strontium calcium nitride SrCaN (No. 12), (40-1)-oriented surface
functional: r2SCAN+rVV10
surface energy: 0.69 J/m^2

warwickite-type MgScO(BO3), (110)-oriented surface
functional: r2SCAN+rVV10
surface energy: 1.21 J/m^2

intermetallic Ca4NiAu7 (No. 1), (010)-oriented surface, ISPIN = 1
functional: r2SCAN
surface energy: 0.75 J/m^2

Ti8SnO (C2221), (110) surface
functional: PBEsol
surface energy: 2.07 J/m^2

Ca5TeSe3S (R3m), (11-20) surface
functional: r2SCAN+rVV10
surface energy: 0.97 J/m^2

intermetallic Mg5Hg3 (No. 193), (10-12)-oriented surface
functional: r2SCAN
surface energy: 0.63 J/m^2

intermetallic Ho3Pt2 (No. 12), (20-3)-oriented surface
functional: r2SCAN
surface energy: 1.04 J/m^2

Cs2ZrSnTe4 (Pbcm), (110) surface
functional: r2SCAN+rVV10
surface energy: 0.32 J/m^2